Calculated properties

When a Ga atom (bonded to 4 O; 3.22 Å from the defect) at interstitial H (charge -1; as a hydroxyl; nearest metals Zn at 2.5 Å, Zn at 2.6 Å, Ga at 2.7 Å, Zn at 2.8 Å and Ga at 3.2 Å) in melt-quenched amorphous InGaZnO₄ (quench rate 3 K/ps) is calculated with r2SCAN (remark: such values missed their lab check; a learned potential made the glass; metals trap two of the electrons, and in HSE06 such forms are almost never as stable as charge +1; includes a lasting rearrangement of the glass; the sign means little, as η is near 1), the quadrupole coupling C_Q of ⁷¹Ga is 8.3 MHz and the field-gradient asymmetry η is 0.92.